zincblende GaN (F-43m, No. 216)
functional: revTPSS
TO phonon at Γ: 530 cm⁻¹
experimental value: zone-centre TO phonon = 558 cm⁻¹ (zincblende, 300 K, Raman scattering)

zinc-blende CuCl (F-43m)
functional: r2SCAN0
TO phonon at Γ: 160 cm⁻¹
experimental value: zone-centre TO phonon = 20.2 meV (zincblende, 4 K)

Ta3N5 (Cmcm)
functional: revPBE+D3
remark: the highest polar mode's
TO phonon at Γ: 850 cm⁻¹

K3YF6 (P2_1/c, No. 14)
functional: HSE06+D3
remark: the highest polar mode's
TO phonon at Γ: 420 cm⁻¹

rocksalt RbBr (Fm-3m, No. 225)
functional: vdW-DF3-opt2
TO phonon at Γ: 94.4 cm⁻¹
experimental value: zone-centre TO phonon = 88 cm⁻¹ (infrared reflectivity oscillator fit)

delafossite CuGaO2
functional: RPBE
remark: the highest polar mode's
TO phonon at Γ: 560 cm⁻¹

HgCl (I4/mmm, No. 139)
functional: r2SCANh
remark: the highest polar mode's
TO phonon at Γ: 238 cm⁻¹

rocksalt MgS
functional: vdW-DF2
TO phonon at Γ: 186 cm⁻¹
experimental value: zone-centre TO phonon = 237 cm⁻¹ (NaCl type)

spinel ZnCr2S4 (Fd-3m, No. 227)
functional: PBEsol
remark: the highest polar mode's
TO phonon at Γ: 380 cm⁻¹

SrBi2Nb2O9 (Cmc21)
functional: PBEsol
remark: the highest polar mode's
TO phonon at Γ: 869 cm⁻¹

rocksalt CaSe (Fm-3m, No. 225)
functional: BEEF-vdW
TO phonon at Γ: 160 cm⁻¹
experimental value: zone-centre TO phonon = 168 cm⁻¹

rock-salt PbSe (Fm-3m)
functional: PBE0
TO phonon at Γ: 22.4 cm⁻¹
experimental value: zone-centre TO phonon = 44 cm⁻¹ (300 K)

AlN (F-43m)
functional: PET-MAD, harmonic, on a structure that the potential relaxed and DFT didn't
TO phonon at Γ: 661 cm⁻¹
experimental value: zone-centre TO phonon = 655 cm⁻¹ (zincblende)

rock-salt BaSe (Fm-3m)
functional: HSE06+D3
TO phonon at Γ: 117 cm⁻¹
experimental value: zone-centre TO phonon = 100 cm⁻¹

Rb2ZrF6 (P-3m1, No. 164)
functional: HSEsol
remark: the highest polar mode's
TO phonon at Γ: 509 cm⁻¹

cubic SiP2O7 (Pa-3, No. 205)
functional: PBE0
remark: the highest polar mode's
TO phonon at Γ: 1230 cm⁻¹